First-principles data

At the LDA level, the (010) surface of Zr2NiGe2 (space group C2/m) (7.9 Å film) shows a calculated band gap of 0.00 eV. According to v2-sregTM, Ti2InN (11-20) (space group R-3m) (9.2 Å thick) has a calculated band gap of 0.00 eV. Measurements on bulk Ti2InN (Cr2AlC type, P63/mmc) find a band gap of 0 eV (a metal, no gap). According to HSE06, NiCu4Al2 (11-20) (space group R3m) (6.6 Å thick) has a calculated band gap of 0.00 eV. According to HISS, the (110) surface of YHf4Ru5 (space group P4/mmm) (9.1 Å film) has a calculated band gap of 0.00 eV. According to PBEsol, a (100)-oriented film of Ca3Mg2Al7 (around 14 Å in thickness, indices relative to the ordered structure's axes) has a calculated band gap of 0.00 eV. At the r2SCAN level, a freestanding sheet of PtSnMoS6 (space group P312) (2L) shows a calculated band gap of 0.30 eV. According to HISS, FeCoHfSi2 (100) (space group I-4m2) (5.6 Å thick) has a calculated band gap of 0.00 eV. At the LDA level, Ga3AlN2As2 (010) (space group Cm) (5.3 Å thick) shows a calculated band gap of 0.63 eV.